PBEsol+D3 predicts that aluminium monotelluride (AlTe) [R3̄m, #166] (-0.75% biaxial strain in the (0001) plane) has a volume of 29.6 Å³/atom.
r2SCAN meta-GGA predicts that rhombohedral tetraaluminium tricarbide (-1.2% uniaxial strain along [11-20]) has a lattice constant c of 24.95 Å, a density of 3.009 g/cm³, a mean distance to the nearest neighbour of 1.957 Å, a shortest distance from Al to its first shell of neighbours of 1.914 Å, a longest distance from Al to its first shell of neighbours of 2.182 Å and a mean transverse strain of 0.257 %. Measurements on unstrained Al4C3 (D7_1 type, R-3m) find a = 3.33, c = 24.98 Å. Measurements on unstrained Al4C3 (R-3m) find a density of 2.99 g/cm³ (specific gravity).
r2SCAN meta-GGA gives AsGa₃InNP₂ [Pmm2, #25] (+3% biaxial strain in the (001) plane) an energy relative to the unstrained cell of 14.30 meV/atom and a mean in-plane stress, positive in tension of 3.786 GPa.
GGA-PBEsol predicts that BiMn₂S [C2/m, #12] has a density of states within about 0.4 eV of the Fermi level of 0.689 states/eV per atom, a spin polarisation near the Fermi level of -22.62 % and a largest spin moment on one atom of 3.202 μB.
GGA-PBEsol predicts that Co₃Ni₂Rh [P4/mmm, #123] has a transverse speed of sound in a polycrystal of 3.483 km/s and an elastic Debye temperature of 518.6 K.
PBEsol+SOC gives PPdSr [P6₃/mmc, #194] a theoretical band gap of 0.00 eV.
HSE06+BSE predicts that CsKO₄Sb₂ [C2, #5] has a binding energy of the lowest direct exciton of 0.949 eV.
r2SCAN+SOC gives GePt₃ [I4/mcm, #140] a volume of 15.3 Å³/atom.
HSE06+D3(BJ) gives HfSeTe [P3̄m1, #164] a density of states within about 0.2 eV of the Fermi level of 0.185 states/eV per atom.
HSE06 hybrid DFT gives half-Heusler GeHfPt a theoretical smallest direct gap of 2.015 eV, a hole mass (harmonic mean over directions) of 0.310 m_e, a shear modulus (Hill average) of 72.52 GPa, a Young's modulus (Hill average) of 189.8 GPa, an elastic constant C11 of 234.8 GPa and an elastic constant C12 of 131.0 GPa.
r2SCAN-L gives IrW [I4₁/amd, #141] a density of states within about 0.2 eV of the Fermi level of 0.825 states/eV per atom and a mean Fermi velocity of 4.676 10⁵ m/s.
N12 gives CaGeRh₃Si [P6̄m2, #187] a volume of 16.4 Å³/atom.